Within r²SCAN+rVV10, neutral fluorine at an interstitial site in Pb2Cd2S3Te (space group P1) (32-atom cell, μi = μi(pure element)) is found to have a formation energy of -2.53 eV.

Within r²SCAN+rVV10, the (100) surface plane of LaVO4 (lanthanum vanadate) (space group P4/nbm) (5.7 Å thick film) is found to have an ionization potential of 7.30 eV.

Within r2SCAN, the BaGaAlTe4 (100) surface (space group P4/nbm) (12.6 Å thick film) is found to have an electron affinity of 3.92 eV.

Within rev-vdW-DF2, the (10-10) surface of LaRh2 (space group P63/mmc) (9.3 Å film) is found to have a density of states within about 0.2 eV of the Fermi level of 0.953 states/eV per atom.